DFT results

Task: estimate the PBEsol result for tetragonal Fe2AlSi (iron aluminum silicide) (P4/mmm) (-1.2% (100) biaxial strain).
Answer: mean density of states in a window of roughly ±0.2 eV centred on EF 0.865 states/eV per atom, average electron speed at the Fermi level 2.820 10⁵ m/s, energy relative to the unstrained structure 3.887 meV/atom and average in-plane normal stress (+ tensile, − compressive) -4.896 GPa